DFT results

tetragonal NiCoBaAs2(100) (I-4m2) (5.9 Å thick film) was studied in DFT-PBEsol, where its mean nearest-neighbour distance equals 2.447 angstrom, its separation of the film's two opposite outermost atomic planes equals 4.597 angstrom and its minimum distance between any two atoms equals 2.205 angstrom. trigonal LaGdO3(11-20) (P3m1) (5.7 Å thick film) was studied in DFT-PBEsol, where its mean nearest-neighbour distance equals 2.202 angstrom, its separation of the film's two opposite outermost atomic planes equals 4.298 angstrom and its minimum distance between any two atoms equals 2.097 angstrom. trigonal Zr2HfS6(11-20) (P-3m1) (4.7 Å thick film) was studied in DFT (LDA), where its mean nearest-neighbour distance equals 2.476 angstrom, its separation of the film's two opposite outermost atomic planes equals 2.762 angstrom and its minimum distance between any two atoms equals 2.458 angstrom. Within DFT-PBEsol, orthorhombic TiHfSi2(100) (Pmn21) (5.5 Å thick film) is found to have a mean nearest-neighbour distance of 2.476 angstrom, a separation of the film's two opposite outermost atomic planes of 3.920 angstrom and a minimum distance between any two atoms of 2.382 angstrom. Within DFT-PBE, the (010) surface of TaNbSe3 (P21/m) (5.2 Å film) is found to have a mean nearest-neighbour distance of 2.535 angstrom, a separation of the film's two opposite outermost atomic planes of 4.423 angstrom and a minimum distance between any two atoms of 2.478 angstrom. The (100) surface of HfTiO4 (P21) (4.9 Å film) was studied in DFT-PBEsol, where its mean nearest-neighbour distance equals 1.913 angstrom, its separation of the film's two opposite outermost atomic planes equals 4.129 angstrom and its minimum distance between any two atoms equals 1.772 angstrom. A slab cut parallel to the (100) plane of Ga3Ti (approx. thickness 8 Å, Si instead of the outermost Ga) was studied in DFT-PBEsol, where its mean nearest-neighbour distance equals 2.606 angstrom, its distance between the outermost atomic planes equals 5.857 angstrom and its dNN between a substituted site and the rest of the film equals 2.581 angstrom. A free-standing 2D crystal of rhombohedral Zn2PBr (R3m) (3-layer) was studied in PBE+D3(BJ), where its mean nearest-neighbour distance equals 2.363 angstrom, its distance between the outermost atomic planes equals 17.25 angstrom and its average layer spacing d_avg equals 6.806 angstrom. trigonal In2Cu2AuNi(11-20) (P3m1) (4.4 Å thick film) was studied in DFT-PBEsol, where its mean nearest-neighbour distance equals 2.550 angstrom, its separation of the film's two opposite outermost atomic planes equals 2.877 angstrom and its minimum distance between any two atoms equals 2.415 angstrom. Within DFT-PBE, monoclinic GaCo2As(001) (P21) (4.7 Å thick film) is found to have a mean nearest-neighbour distance of 2.353 angstrom, a separation of the film's two opposite outermost atomic planes of 3.175 angstrom and a minimum distance between any two atoms of 2.350 angstrom. The (010) surface of In3AuSn (Cm) (5.2 Å film) was studied in DFT-PBEsol, where its mean nearest-neighbour distance equals 2.948 angstrom, its separation of the film's two opposite outermost atomic planes equals 3.409 angstrom and its minimum distance between any two atoms equals 2.854 angstrom. B19 IrW(001) (14.6 Å thick film) was studied in DFT-PBE, where its mean nearest-neighbour distance equals 2.720 angstrom, its separation of the film's two opposite outermost atomic planes equals 12.66 angstrom and its minimum distance between any two atoms equals 2.697 angstrom. Within DFT-PBEsol, the (11-20) surface plane of trigonal magnesium germanium nitride (MgGeN2) (P3m1) (11.2 Å thick film) is found to have a mean nearest-neighbour distance of 1.869 angstrom, a separation of the film's two opposite outermost atomic planes of 10.20 angstrom and a minimum distance between any two atoms of 1.748 angstrom. Within DFT (LDA), the (11-20) surface plane of rhombohedral zinc silicon nitride (ZnSiN2) (R3m) (4.5 Å thick film) is found to have a mean nearest-neighbour distance of 1.731 angstrom, a separation of the film's two opposite outermost atomic planes of 3.532 angstrom and a minimum distance between any two atoms of 1.632 angstrom. A free-standing 2D crystal of hexagonal boron phosphide (BP) (P63/mmc) (2-layer) was studied in rev-vdW-DF2, where its mean nearest-neighbour distance equals 1.854 angstrom, its distance between the outermost atomic planes equals 3.603 angstrom and its average layer spacing d_avg equals 3.600 angstrom. cubic InLi3(110) (Fm-3m) (9.4 Å thick film) was studied in DFT-PBE, where its mean nearest-neighbour distance equals 2.828 angstrom, its separation of the film's two opposite outermost atomic planes equals 7.406 angstrom and its minimum distance between any two atoms equals 2.788 angstrom. Within r2SCAN+D3(BJ), a sheet of Sb2Se2Te (R-3m) (1 layer) is found to have a mean nearest-neighbour distance of 2.870 angstrom, a distance between the outermost atomic planes of 7.143 angstrom and a lattice parameter a of 4.095 angstrom. Within PBE+D3(BJ), a free-standing 2D crystal of trigonal WSSe (P-3m1) (5-layer) is found to have a mean nearest-neighbour distance of 2.453 angstrom, a distance between the outermost atomic planes of 28.25 angstrom and an average layer spacing d_avg of 6.246 angstrom. A (100) film of WMoSi4 (about 8 Å thick ({001} on the underlying tetragonal axes), with Ge for the outermost Si) was studied in DFT-PBE, where its mean nearest-neighbour distance equals 2.623 angstrom, its distance between the outermost atomic planes equals 6.780 angstrom and its dNN between a substituted site and the rest of the film equals 2.703 angstrom. The (100) surface of Si2C (Imm2) (9.7 Å film) was studied in DFT-PBE, where its mean nearest-neighbour distance equals 1.950 angstrom, its separation of the film's two opposite outermost atomic planes equals 9.314 angstrom and its minimum distance between any two atoms equals 1.805 angstrom. Within DFT-PBEsol, tetragonal Zn5SeTe4(100) (I-4) (9.5 Å thick film) is found to have a mean nearest-neighbour distance of 2.490 angstrom, a separation of the film's two opposite outermost atomic planes of 9.100 angstrom and a minimum distance between any two atoms of 2.314 angstrom. Within DFT-PBEsol, the (11-20) surface of InGa2Al2Sb5 (R3m) (6.6 Å film) is found to have a mean nearest-neighbour distance of 2.673 angstrom, a separation of the film's two opposite outermost atomic planes of 5.232 angstrom and a minimum distance between any two atoms of 2.632 angstrom. The (010) surface of TiMo (Cmmm) (11.5 Å film) was studied in DFT (LDA), where its mean nearest-neighbour distance equals 2.612 angstrom, its separation of the film's two opposite outermost atomic planes equals 9.183 angstrom and its minimum distance between any two atoms equals 2.609 angstrom. Within DFT-PBE, rhombohedral lanthanum gallate(11-20) (5.6 Å thick film) is found to have a mean nearest-neighbour distance of 2.022 angstrom, a separation of the film's two opposite outermost atomic planes of 4.720 angstrom and a minimum distance between any two atoms of 1.880 angstrom. Within DFT (LDA), rhombohedral Al2Ga2InAs5(11-20) (R3m) (8.1 Å thick film) is found to have a mean nearest-neighbour distance of 2.437 angstrom, a separation of the film's two opposite outermost atomic planes of 7.085 angstrom and a minimum distance between any two atoms of 2.406 angstrom. A slab cut parallel to the (0001) plane of tantalum digermanide (TaGe2) (approx. thickness 11 Å, Al instead of the outermost Ge) was studied in DFT-PBEsol, where its mean nearest-neighbour distance equals 2.635 angstrom, its distance between the outermost atomic planes equals 9.299 angstrom and its dNN between a substituted site and the rest of the film equals 2.716 angstrom. Within DFT-PBEsol, orthorhombic Al5P3As2(100) (Imm2) (7.9 Å thick film) is found to have a mean nearest-neighbour distance of 2.357 angstrom, a separation of the film's two opposite outermost atomic planes of 6.519 angstrom and a minimum distance between any two atoms of 2.326 angstrom. Within DFT-PBEsol, the (010) surface plane of orthorhombic bismuth selenide (Bi2Se3) (Pnma) (4.1 Å thick film) is found to have a mean nearest-neighbour distance of 2.685 angstrom, a separation of the film's two opposite outermost atomic planes of 2.853 angstrom and a minimum distance between any two atoms of 2.679 angstrom. Within DFT-PBEsol, a (110) film of MgIn (about 9 Å thick ({100} on the underlying cubic axes), with Ag for the outermost In) is found to have a mean nearest-neighbour distance of 2.916 angstrom, a distance between the outermost atomic planes of 6.600 angstrom and a dNN between a substituted site and the rest of the film of 2.852 angstrom. Within DFT-PBE, hexagonal ZrHf3(11-20) (P-6m2) (8.0 Å thick film) is found to have a mean nearest-neighbour distance of 3.030 angstrom, a separation of the film's two opposite outermost atomic planes of 6.188 angstrom and a minimum distance between any two atoms of 3.012 angstrom. Within rev-vdW-DF2, a sheet of CrNbSe4 (Pmn21) (2 layers) is found to have a mean nearest-neighbour distance of 2.513 angstrom, a distance between the outermost atomic planes of 9.542 angstrom and an average layer spacing d_avg of 6.259 angstrom. orthorhombic Fe2SrO3(100) (Cmmm) (5.8 Å thick film) was studied in DFT-PBEsol, where its mean nearest-neighbour distance equals 1.997 angstrom, its separation of the film's two opposite outermost atomic planes equals 4.000 angstrom and its minimum distance between any two atoms equals 1.857 angstrom.